Computed values

triclinic Ag1 Cd1 Cu1 S1 Sn1 Te3 [P1, No. 1]; rev-vdW-DF2 (remark: doubtful: it includes the strain energy of another functional's geometry); excess enthalpy over a mechanical mixture of Cm Ag$_2$CdSnSTe$_3$ and Cm Cu$_2$CdSnSTe$_3$: -2.763 meV atom⁻¹